Computed values

crystal  case  theory  remark  energetically favoured charge state throughout the energy gap of In<sub>2</sub>O<sub>3</sub> in the bixbyite structure [e]
O vacancy–Cl complex near the amorphous Al<sub>2</sub>O<sub>3</sub>/bixbyite In<sub>2</sub>O<sub>3</sub>(001) interface  0.0 Å into the bixbyite In2O3 from interface 1  HISS  one site in one model; shallow levels aren't counted; includes a wider rearrangement of the stack  1